amorphous SiO2 with 4.1 OH per nm², bis(cyclopentadienyl)cobalt adsorbed on a full inhibitor layer of acetic acid (bound by AcOH + OH* → C2H3O2* + H2O; 3.4 per nm²), 1.45 nm² cell
functional: r2SCAN+rVV10
remark: one patch of a glass that a learned potential made; the slab has a lower form
d(H_mol···O_inh), shortest: 2.39 Å
precursor Co height above the top non-hydrogen atom of the undisturbed layer: 0.6 Å
Bader net charge of the adsorbate: 0.03 e

a-Si3N4 with an areal density of 4.3 per nm² for NH2 and 4.3 per nm² for NH, tricarbonyl(1,3-cyclohexadiene)ruthenium adsorbed on a full inhibitor layer of acetylacetone (enol) (bound by Hacac + NH2* → C5H7O2* + NH3; 3.4 per nm²), surface cell area 1.16 nm²
functional: r2SCAN+rVV10
remark: one patch of a glass that a learned potential made; the slab has a lower form
d(H_mol···O_inh), shortest: 2.38 Å
precursor Ru height above the top non-hydrogen atom of the undisturbed layer: 2.3 Å
Bader net charge of the adsorbate: -0.01 e